Computed values

Formula	Symmetry	Functional	Remark	Result
Al5GaPAs2Sb3	Cm	LAK	-	calculated band gap Eg 1.34 eV
Fe3Ni5	Cmmm	SevenNet-l3i5 (machine-learned potential)	without LO-TO splitting	highest Γ-point phonon frequency 275 1/cm